Simulation summary

DFT (r2SCAN) run on ordered Cd0.5Zn0.5PbSb2 [#82] finished: density ρ = 6.441 g cm⁻³, average nearest-neighbor distance ⟨dNN⟩ = 2.743 angstrom, a-axis length = 6.507 angstrom, length of lattice vector c = 13.14 angstrom, mean bond length between the Pb site and its 4 nearest neighbours = 2.927 angstrom
hybrid DFT (HSE06) run on BaIn2Te3Se [#5] finished: density ρ = 5.330 g cm⁻³, average nearest-neighbor distance ⟨dNN⟩ = 2.837 angstrom, a-axis length = 7.052 angstrom, b = 12.15 angstrom, length of lattice vector c = 6.894 angstrom, conventional unit-cell parameter β = 119.0 °